- Ga vacancy with added 3 H near the interface of amorphous SiO2 on amorphous InGaZnO4 (model 2), a-InGaZnO4 side of interface 1, d = 2.4 Å: TASK (remark: one site in one model; shallow levels aren't counted; includes a wider rearrangement of the stack) stable charge with the Fermi level at the VBM of amorphous InGaZnO4 4 e, stable charge with the Fermi level at the CBM of amorphous InGaZnO4 0.00 e